First-principles data

PbS0.514Te0.486 [Fm-3m], substitutionally disordered alloy by HSE06 hybrid DFT -> calculated gap bowing -0.15 eV
Cu2HgSiSe0.417S3.583 [Pmn2_1], substitutionally disordered alloy by HSE06 hybrid DFT -> calculated gap bowing -0.02 eV
PbS0.378Se0.622 [Fm-3m], substitutionally disordered alloy by HSE06 hybrid DFT -> calculated gap bowing -0.01 eV
Cu2HgGe0.467Sn0.533S4 [I-42m], random alloy by HSE06 hybrid DFT -> calculated gap bowing 0.04 eV
In0.5Bi1.5Se3 [R-3m], substitutionally disordered alloy by HSE06 hybrid DFT -> calculated gap bowing -1.32 eV
MgBi1.5Ta0.5O6 [P4_2/mnm], substitutionally disordered alloy by HSE06 hybrid DFT -> calculated gap bowing 1.19 eV
Bi2Te1.133Se1.867 [R-3m], random alloy by HSE06 hybrid DFT -> calculated gap bowing 0.30 eV
Bi2Te2.267Se0.733 [R-3m], substitutionally disordered alloy by HSE06 hybrid DFT -> calculated gap bowing 0.19 eV
Tb0.25Lu0.75VO4 [I4_1/amd], substitutionally disordered alloy by HSE06 hybrid DFT (remark: 4f levels left out) -> calculated gap bowing 0.02 eV
Cu2HgGe0.4Sn0.6S4 [I-42m], substitutionally disordered alloy by HSE06 hybrid DFT -> calculated gap bowing 0.04 eV
Mg0.125Cd0.875GeAs2 [I-42d], substitutionally disordered alloy by HSE06 hybrid DFT -> calculated gap bowing 0.04 eV
AgInSe0.75Te1.25 [I-42d], substitutionally disordered alloy by HSE06 hybrid DFT -> calculated gap bowing 0.39 eV
Tb0.75Lu0.25VO4 [I4_1/amd], substitutionally disordered alloy by HSE06 hybrid DFT (remark: 4f levels left out) -> calculated gap bowing 0.02 eV
Pb0.257Ca0.743Te [Fm-3m], random alloy by HSE06 hybrid DFT -> calculated gap bowing 1.42 eV